First-principles data

## tetragonal Al4PAs2Sb (P-42m)
GGA-PBEsol results
aggregate shear-wave velocity V_S: 3.226 km/s
Debye temperature (elastic): 371.9 K

## orthorhombic GeSi5C6 (C222)
GGA-PBEsol results
aggregate shear-wave velocity V_S: 6.958 km/s
Debye temperature (elastic): 1038 K

## rhombohedral intermetallic MnCo2Al4 (R-3m)
HSE06 hybrid DFT results
remark: not the ground state
aggregate shear-wave velocity V_S: 4.100 km/s
Debye temperature (elastic): 571.6 K

## Co4NbV3 (I4/mmm)
PET-OMat-S (machine-learned potential) results
aggregate shear-wave velocity V_S: 2.828 km/s
Debye temperature (elastic): 409.8 K

## Sr4Br3Cl5 (Pm)
PET-OMAD-S+D3(BJ) (machine-learned potential) results
aggregate shear-wave velocity V_S: 1.742 km/s
Debye temperature (elastic): 188.0 K

## monoclinic Ga2S2Te (Cc)
DFT-LDA results
aggregate shear-wave velocity V_S: 2.099 km/s
Debye temperature (elastic): 239.7 K

## monoclinic Rb2AuCuSe2 (rubidium gold copper selenide) (C2/m)
DFT-LDA results
aggregate shear-wave velocity V_S: 1.131 km/s
Debye temperature (elastic): 120.7 K

## monoclinic InB3N4 (Pm)
HSE06 hybrid DFT results
aggregate shear-wave velocity V_S: 4.984 km/s
Debye temperature (elastic): 806.6 K